## Ba4Ti3O10 (space group Fmm2)
DFT (r2SCAN) results
max. EO coefficient rij: 22.6 pm/V
max. electro-optic FOM (n³r): 244 pm/V
max. EO figure of merit n³r/εr (εr parallel to the field): 8.05 pm/V

## W3MoTe2Se6 (space group P-6m2)
r2SCAN and r2SCAN+rVV10 results
max. EO coefficient rij: 0.07 pm/V
max. electro-optic FOM (n³r): 4.74 pm/V
max. EO figure of merit n³r/εr (εr parallel to the field): 0.29 pm/V

## barium zincate (space group P3_121)
DFT (r2SCAN) results
max. EO coefficient rij: 4.16 pm/V
max. electro-optic FOM (n³r): 31.5 pm/V
max. EO figure of merit n³r/εr (εr parallel to the field): 2.39 pm/V

## calcium monophosphide (space group P-6m2)
DFT (r2SCAN) results
max. EO coefficient rij: 1.22 pm/V
max. electro-optic FOM (n³r): 17.6 pm/V
max. EO figure of merit n³r/εr (εr parallel to the field): 1.74 pm/V

## cinnabar (HgS) (space group P3221)
r2SCAN and r2SCAN+rVV10 results
max. EO coefficient rij: 4.99 pm/V
max. electro-optic FOM (n³r): 95.9 pm/V
max. EO figure of merit n³r/εr (εr parallel to the field): 6.48 pm/V

## CaGeTe2 (space group Pm)
r2SCAN and r2SCAN+rVV10 results
max. EO coefficient rij: 53.3 pm/V
max. electro-optic FOM (n³r): 2738 pm/V
max. EO figure of merit n³r/εr (εr parallel to the field): 80.4 pm/V

## tellurium trioxide (space group P6_322)
DFT (r2SCAN) results
max. EO coefficient rij: 0.41 pm/V
max. electro-optic FOM (n³r): 4.58 pm/V
max. EO figure of merit n³r/εr (εr parallel to the field): 0.41 pm/V

## BiGaO3 (space group R3c)
DFT (r2SCAN) results
max. EO coefficient rij: 14.6 pm/V
max. electro-optic FOM (n³r): 188 pm/V
max. EO figure of merit n³r/εr (εr parallel to the field): 5.75 pm/V

## AgInGeSe4 (space group I-4)
r2SCAN and r2SCAN+rVV10 results
max. EO coefficient rij: 6.65 pm/V
max. electro-optic FOM (n³r): 126 pm/V
max. EO figure of merit n³r/εr (εr parallel to the field): 12.6 pm/V

## CsVO2(SeO3) (space group P2_1)
DFT (r2SCAN) results
max. EO coefficient rij: 6.66 pm/V
max. electro-optic FOM (n³r): 36.0 pm/V
max. EO figure of merit n³r/εr (εr parallel to the field): 4.70 pm/V

## GaOF (space group P4_12_12)
DFT (r2SCAN) results
max. EO coefficient rij: 0.13 pm/V
max. electro-optic FOM (n³r): 0.64 pm/V
max. EO figure of merit n³r/εr (εr parallel to the field): 0.08 pm/V

## MgCd3Te4 (space group P-43m)
r2SCAN and r2SCAN+rVV10 results
max. EO coefficient rij: 5.28 pm/V
max. electro-optic FOM (n³r): 91.4 pm/V
max. EO figure of merit n³r/εr (εr parallel to the field): 9.65 pm/V
RI: 2.587

## ThPtSn (space group F-43m)
DFT (r2SCAN) results
max. EO coefficient rij: 1.58 pm/V
max. electro-optic FOM (n³r): 162 pm/V
max. EO figure of merit n³r/εr (εr parallel to the field): 6.64 pm/V
RI: 4.68

## CuGaGeS4 (space group I-4)
DFT (r2SCAN) results
max. EO coefficient rij: 3.04 pm/V
max. electro-optic FOM (n³r): 56.8 pm/V
max. EO figure of merit n³r/εr (εr parallel to the field): 5.96 pm/V

## SrZnF4 (space group Cmc21)
DFT (r2SCAN) results
max. EO coefficient rij: 2.72 pm/V
max. electro-optic FOM (n³r): 9.26 pm/V
max. EO figure of merit n³r/εr (εr parallel to the field): 0.61 pm/V

## Mo2SeS3 (space group P-6m2)
r2SCAN and r2SCAN+rVV10 results
max. EO coefficient rij: 0.06 pm/V
max. electro-optic FOM (n³r): 3.52 pm/V
max. EO figure of merit n³r/εr (εr parallel to the field): 0.23 pm/V

## CaMg3Si4O12 (space group C2)
DFT (r2SCAN) results
max. EO coefficient rij: 0.71 pm/V
max. electro-optic FOM (n³r): 3.27 pm/V
max. EO figure of merit n³r/εr (εr parallel to the field): 0.43 pm/V

## WMoSe3S (space group P-6m2)
r2SCAN and r2SCAN+rVV10 results
max. EO coefficient rij: 0.31 pm/V
max. electro-optic FOM (n³r): 17.9 pm/V
max. EO figure of merit n³r/εr (εr parallel to the field): 1.19 pm/V

## indium tantalate (space group Pnc2)
DFT (r2SCAN) results
max. EO coefficient rij: 7.05 pm/V
max. electro-optic FOM (n³r): 65.4 pm/V
max. EO figure of merit n³r/εr (εr parallel to the field): 4.06 pm/V

## CaAl12O19 (space group P63mc)
DFT (r2SCAN) results
max. EO coefficient rij: 0.77 pm/V
max. electro-optic FOM (n³r): 4.11 pm/V
max. EO figure of merit n³r/εr (εr parallel to the field): 0.28 pm/V

## SnP2Se6 (space group R3)
r2SCAN and r2SCAN+rVV10 results
max. EO coefficient rij: 4.70 pm/V
max. electro-optic FOM (n³r): 72.0 pm/V
max. EO figure of merit n³r/εr (εr parallel to the field): 10.4 pm/V

## Si2SeS3 (space group Cm)
r2SCAN and r2SCAN+rVV10 results
max. EO coefficient rij: 0.44 pm/V
max. electro-optic FOM (n³r): 2.93 pm/V
max. EO figure of merit n³r/εr (εr parallel to the field): 0.74 pm/V

## FeSi4P4 (space group P1)
DFT (r2SCAN) results
max. EO coefficient rij: 1.14 pm/V
max. electro-optic FOM (n³r): 61.5 pm/V
max. EO figure of merit n³r/εr (εr parallel to the field): 3.68 pm/V

## CdSiAsP (space group I2_12_12_1)
DFT (r2SCAN) results
max. EO coefficient rij: 4.09 pm/V
max. electro-optic FOM (n³r): 138 pm/V
max. EO figure of merit n³r/εr (εr parallel to the field): 10.7 pm/V